| Compound | Case | Method | Remark | Reaction energy (each species adsorbed separately) [eV] |
|---|---|---|---|---|
| Ru(PF₃)₅(ads) → Ru(PF₃)₄(ads) + PF₃(ads) on O-covered Ru(0001), initial O coverage 7.5 atoms nm⁻² | surface cell area 1.59 nm² | r2SCAN+rVV10//rev-vdW-DF2 | this method puts whole depositions too far uphill; an adsorbed state may be short-lived | -1.87 |